Simulation summary

(10-10)-oriented I2RbTl surface (space group #166), 4.3 Å film by HSE06 => ionization potential 5.8 eV
Hf5Ru6Zr (space group #65), neutral vacant hafnium site (VHf) (site 1 of 3), 36-atom cell, from the pure elements by PBEsol => energy of formation 4.2 eV